Crystal & Symmetry & System & Method & Remark & Average electron effective mass [m0] \\
\hline
tetragonal BaCaHfTiO₆ & I4̄ & pressure: 10 GPa & DFT-LDA & - & 2.05 \\
orthorhombic strontium lead zirconium oxide (SrPbZr₂O₆) & Pmm2 & - & DFT (PBEsol) & doubtful & 1.27 \\
tetragonal scandium yttrium nitride (ScYN₂) & P4/mmm & - & LAK & doubtful & 0.25 \\
orthorhombic LaTaO₄ & - & -2.4% biaxial strain parallel to (001) & DFT (PBE) & doubtful & 1.32 \\